We ran a search for surface states (r2SCAN) on orthorhombic CaZrO3 (space group Pnma) (face: (0 0 1), atoms: as cut) and found that its calculated surface bandgap Eg is 2.56 eV. When half-Heusler ScPtSb (face: (1 0 0)) is calculated with a search for surface states (r2SCAN) (remark: may differ on a face or cut of like energy), the calculated surface bandgap Eg is 0.00 eV. When cation-ordered orthorhombic ZnTiN2 (face: (0 1 0)) is calculated with a search for surface states (r2SCAN+rVV10) (remark: may differ on a face or cut of like energy), the calculated surface bandgap Eg is 2.20 eV. When BeGeAsP (space group I212121) is calculated with a search for surface states (r2SCAN), the calculated surface bandgap Eg is 0.48 eV. When B4C (space group Cm) (face: (0 1 0), atoms: as cut) is calculated with a search for surface states (r2SCAN), the calculated surface bandgap Eg is 0.16 eV. We ran a search for surface states (r2SCAN) on zinc-blende Ge0.5Si0.5 (face: (1 1 0)) and found that its calculated surface bandgap Eg is 0.00 eV. We ran a search for surface states (r2SCAN) on NdP3O9 (space group C2221) (face: (1 1 0)) (remark: 4f levels left out) and found that its calculated surface bandgap Eg is 5.30 eV. We ran a search for surface states (r2SCAN) on Sr2CaTeO6 (space group P21/c) (face: (0 1 1)) (remark: may differ on a face or cut of like energy) and found that its calculated surface bandgap Eg is 2.88 eV.